Calculated properties

Within HSE06 ΔSCF on r2SCAN+rVV10 geometries, a surface O atom (bonded to 2 Hf, and to Ga of the adsorbate; 1.7 Å below the adsorbate-free surface's top heavy atom) beside intact adsorbed GaCl3 on amorphous HfO₂ bearing 6.7 OH groups per square nanometer (at a coverage of 0.84/nm²) (remark: its lab check passed, but had no case like this; one small patch, and a learned potential made the glass; a bond of the surface opens) is found to have an O 1s core ionization energy (relative to the vacuum level of the surface with no adsorbate, calibrated using one experimental peak) of 535.21 eV and an O 1s CLS relative to the substrate component of 0.86 eV.